Calculated properties

At the r2SCAN ΔSCF level, a substitutional F impurity at the O site complexed with an O antisite on the N site in sinoite (disilicon dinitride oxide) (charge 0, atom: O with 2 Si at 1.65 to 1.66 Å, part of the defect) (remark: such values missed their lab check) shows a binding-energy shift of the O 1s photoemission peak from its position in the defect-free material of 0.51 eV, an initial-state contribution to the O 1s core-level shift relative to the perfect crystal of 0.61 eV and a screening contribution to the O 1s binding-energy shift with respect to the pristine crystal of -0.10 eV.
At the HSE06 ΔSCF on r2SCAN geometries level, an O atom (of a hydroxyl; neighbours In at 2.27 Å (which has 6 O), In at 2.28 Å (6 O), In at 2.62 Å (6 O); H at 0.972 Å; 0.97 Å from the defect) at interstitial H (charge +1; as a hydroxyl; nearest metals In at 2.6 Å, In at 2.6 Å, In at 3.0 Å, Ga at 3.2 Å and In at 3.8 Å) in non-crystalline In–Ga–Zn oxide with [In]:[Ga]:[Zn] = 3:1:1 (remark: a learned potential made the glass; without the cell's charged background, about 0.2 eV higher per unit of positive charge) shows an O 1s core-level binding energy shift relative to the O average in the defect-free film of 1.75 eV.
At the HSE06 ΔSCF level, an O atom (bonded to 2 Si at 1.63 to 1.64 Å with an angle of 129°; 6.1 Å into the amorphous SiO2 from the interface) in a stack of bilayer of a-ZrO₂ on top of a-SiO₂ (remark: atoms' shifts narrowly missed their lab check; one small model of the interface; includes this model's interface dipole) shows an E_B − ⟨E_B⟩ for O 1s (average taken inside the amorphous ZrO₂) of 1.84 eV.
According to PBEsol ΔSCF on r2SCAN geometries, interstitial F complexed with interstitial O in germanium (at the measured lattice, charge -1, atom: O with 2 Ge at 1.79 to 1.80 Å, part of the defect) (remark: such values missed their lab check; one k-point can split like atoms by about 0.3 eV) has an O 1s core-level shift with respect to the oxygen interstitial in the 0 charge state of -0.29 eV.